Formula, Space group, System, Functional, Remark, Formation energy with Fermi level in mid gap [eV]
CsSbF6, "R-3, no. 148", "point defect Si(Sb), at the allowed chemical potentials that minimize its formation energy", r2SCAN with HSE06 band edges, -, 0.08
dolomite-type BaTi(BO3)2, "R-3, no. 148", "point defect Ti(i), at the allowed chemical potentials that minimize its formation energy", r2SCAN with HSE06 band edges, "further charges may be stable; The perfect crystal gains by a distortion that a defect or a carrier set off in another calculation, so it is probably unstable at 0 K, and these numbers are for the undistorted form", -1.31